Simulation summary

extra Si atom adsorbed on the terminating Si layer of ThSi<sub>2</sub>-type LaSi<sub>2</sub>(101), top atoms rearranged into the most stable geometry found in the bulk-terminated surface cell / RPBE + transition-state theory with r2SCAN vibrations (remark: the same calculation in r2SCAN missed its lab check on pure metals' adatoms; a lower path may exist) / log10 D<sub>defect</sub> (cm²/s) at 300 °C, ⊥ [010]: -9.6 / decimal logarithm of the thickness-weighted surface mass diffusivity δD in cm³/s at 100 °C, across [010], in the stoichiometric crystal: -24.8 / decimal logarithm of the thickness-weighted surface mass diffusivity δD in cm³/s at 300 °C, across [010], in the stoichiometric crystal: -19.1 / decimal logarithm of the thickness-weighted surface mass diffusivity δD in cm³/s at 400 °C, across [010], in the stoichiometric crystal: -17.5
NbS [#187] / HSE06 (remark: not checked against measurements) / total Fermi surface area, summed over both spins: 37.7 Å⁻² / average Fermi velocity: 7.11 ×10⁵ m/s / g(E<sub>F</sub>), electronic density of states per atom at the Fermi level: 0.560 states/(eV atom)
wurtzite CdSe [#186], substitutional tantalum on the cadmium site, best-case growth conditions for incorporation, μ_Ta = -0.11 eV and μ_Cd = -0.07 eV with the elemental standard states as zero / r2SCAN+rVV10 with HSE06 band edges (remark: not checked against measurements) / defect formation energy ΔH<sub>D</sub>,q (q = +2, E<sub>F</sub> = E<sub>V</sub>): -0.26 eV / defect formation energy ΔH<sub>D</sub>,q (q = +1, E<sub>F</sub> = E<sub>V</sub>): 0.80 eV / defect formation energy E^f for a mid-gap Fermi level: 1.33 eV
bare Rh(111), surface Rh atom (bonded to 9 Rh, and to Cl of the adsorbate; 0.1 Å above the adsorbate-free surface's top heavy atom; one of 5 alike) beside reacted BCl3 (split into BCl2 (on Rh) and Cl (on Rh)), coverage 1.01 per nm² / r2SCAN on r2SCAN+rVV10 geometries (remark: other products may be lower) / Rh Bader charge (ground state): 0.08 e / QTAIM charge of Rh in the presence of the core hole, including the hole's charge: -0.05 e
aqueous [Au(C<sub>2</sub>H<sub>9</sub>N<sub>2</sub>)(OH)]⁺ ion, linear, singlet, ligand bound by 1 amine N, protonated at amine N; ligand, in any protonation state: ethylenediamine / ωB97M-V/SMD//B3LYP-D4 with no outer waters / highest occupied molecular orbital (HOMO) energy: -9.649 eV / energy of the lowest unoccupied molecular orbital (which may be diffuse): 0.950 eV / implicit-solvent free energy of solvation: -386.6 kJ/mol / molecular dipole moment referenced to the center of mass: 19.75 D
gas-phase dissociation Mo(iPrCp)2⁻ → Mo(iPrCp)⁻ + iPrCp / ωB97M-V//ωB97X-D3(BJ) (remark: not checked against measurements) / 0 K dissociation energy: 5.13 eV
gaseous P(OH)3, name: trihydroxyphosphine / PBE0-D3(BJ)//ωB97X-D3(BJ) (remark: not checked against measurements) / VIE: 9.74 eV / ionization energy (adiabatic): 8.67 eV / adiabatic electron affinity (optimised anion fragmented but still loosely held together): 0.17 eV / VDE (anion optimizes to a loose complex of fragments): 1.16 eV
gas-phase reaction SnH2(NMe3) → SnH2 + NMe3 / CCSD(T)//PBE0-D3(BJ) (remark: not checked against measurements) / DH_298 (bond dissociation enthalpy): 105.7 kJ/mol
gas-phase dissociative ionization e⁻ + HfCp(OH) → Hf(OH) + Cp⁺ + 2 e⁻ / PBE0-D3(BJ)//ωB97X-D3(BJ) (remark: not checked against measurements) / thermodynamic threshold energy at 0 K: 12.57 eV
CHOH adsorbed on Mo(110) precovered with 7.1 F per nm², 1.12 nm² cell / RPBE//rev-vdW-DF2 (remark: the same calculation in rev-vdW-DF2 missed its lab check on clean surfaces; the layer rearranges into a higher form than its reference, and a lower one may exist; an adsorbed state may be short-lived) / change in adsorption energy relative to the clean surface (positive = weaker binding): 0.71 eV
non-crystalline Si<sub>3</sub>N<sub>4</sub> with 4.3 surface NH<sub>2</sub> and 4.3 surface NH per square nanometer, reaction [C5HF6O2]* + Ru(EtCp)2 → EtCp* + [C5HF6O2]Ru(EtCp) (Ru(EtCp)2 = bis(ethylcyclopentadienyl)ruthenium) at a full inhibitor layer of hexafluoroacetylacetone (enol) (bound by Hhfac + NH2* → C5HO2F6* + NH3; 1.7 per nm²), less one molecule per cell,, in-plane cell area 1.16 nm², pressure of the gas 10 Pa / transition-state theory on r2SCAN+rVV10 (remark: not checked against measurements; from a constrained structure, not a true saddle; its edge-sharing tetrahedra may be unusually reactive; one patch of a glass that a learned potential made; the final products' energy is unknown; the slab has a lower form; with estimated vibrations) / log10 of net reaction events per site per second at 150 °C, disregarding competing reactions: -56.8 / log10 of net reaction events per site per second at 250 °C, disregarding competing reactions: -46.2 / log10 of net reaction events per site per second at 350 °C, disregarding competing reactions: -39.0
HfZrO<sub>4</sub> [#7], substitutional aluminum on the hafnium site complexed with substitutional carbon on the oxygen site, polar orthorhombic phase, Hf and Zr in alternate (001) planes, charge +3, on the O site with 2 Hf at 2.04 to 2.13 Å and 1 Zr at 2.17 Å, atom: C with 2 O at 1.29 to 1.31 Å and 1 Al at 1.96 Å, part of the defect / HSE06 ΔSCF on r2SCAN geometries (remark: such values missed their lab check) / C 1s BE shift referenced to the carbon-on-oxygen defect with charge -2: 8.98 eV